With DFT-LDA, we obtain for Mn substituting for Ga (site 3 of 4) in InGa4N5 [Cm] (1 in 12) (remark: doubtful: it includes the strain energy of another functional's geometry) a substitution energy of 2.28 eV.
With rev-vdW-DF2, we obtain for magnesium at the tellurium position (MgTe) (6-fold site) in Te<sub>4</sub>O<sub>9</sub> [R-3] (on 1 of 8 sublattice sites) (remark: doubtful: the moment doesn't fit the electron count, so bands are partly filled on this k-mesh) a net spin moment of the cell of 2.658 μB and a largest spin moment on one atom of 0.224 μB.
Calculations on barium silicide (BaSi<sub>2</sub>) [R-3m] with BLYP yield a density of states within about 0.4 eV of the Fermi level of 0.331 states/eV per atom.
With hybrid DFT (HSE06), we obtain for the (10-10) surface of AuPd2InSn2 [P-3m1] (4.0 Å film) a theoretical band gap of 0.00 eV.
With DFT (PBEsol), we obtain for a (001)-oriented surface of intermetallic CoPt<sub>2</sub> [Cmcm] (thickness t = 3.8 Å) a work function of 5.51 eV.
With hybrid DFT (HSE06), we obtain for the (001) surface of LiPoO2Br [P21/m] (14.4 Å film) a mean distance to the nearest neighbour of 2.140 Å, a distance between the film's outermost nuclei of 13.03 Å and a shortest distance between two atoms of 1.888 Å.
Calculations on the (100) surface of Ru5Ir4 [I4/mmm] (8.0 Å film) with DFT-LDA yield a work function of 4.44 eV.
With DFT (PBEsol), we obtain for Ge3SSeTe (010) [No. 8] (t_film = 5.9 Å) a surface energy of 0.43 J/m2.
Calculations on a (100)-oriented surface of intermetallic YPd<sub>3</sub>Au<sub>4</sub> [I4/mmm] (thickness t = 6.1 Å) with HSE12 (remark: doubtful) yield a density of states within about 0.2 eV of the Fermi level of 0.234 states/eV per atom.
Calculations on neutral iron on the nickel site (FeNi) (next to 5 Co, 3 Fe and 4 Ni) in intermetallic Fe<sub>2</sub>Co<sub>5</sub>Ni<sub>5</sub> [C2/m] (36 atoms/cell) with DFT (r2SCAN) yield a mean outward shift of the defect site's first shell of neighbours of 0.018 Å and a largest shift of a host atom of 0.062 Å.
Calculations on bismuth at the tin position (BiSn) in Sn<sub>6</sub>SiO<sub>8</sub> [F-43m] (with 8.33% bismuth) with DFT (r2SCAN) yield a net spin moment of the cell of 1 μB and a largest spin moment on one atom of 0.128 μB.
Calculations on the (010) surface of Si2GeSn [Fmm2] (14.5 Å film, hydrogen-capped) with HISS yield a theoretical band gap of 1.12 eV.
With HISS, we obtain for a (10-10)-oriented surface of hafnium platinum germanide (HfPtGe) [P-62m] (thickness t = 11.6 Å) (remark: doubtful: it includes the strain energy of another functional's geometry) a surface energy of 2.46 J/m2.
With GAM, we obtain for a (10-10)-oriented surface of zirconium osmium arsenide (ZrOsAs) [P-62m] (thickness t = 22.7 Å) a work function of 3.59 eV.
With DFT (r2SCAN), we obtain for Al2PSb [Pmn21] a volume of 24.6 Å³/atom.
With DFT (PBEsol), we obtain for a (110)-oriented surface of intermetallic Au<sub>2</sub>Cu<sub>3</sub> [Immm] (thickness t = 8.6 Å) a work function of 5.06 eV.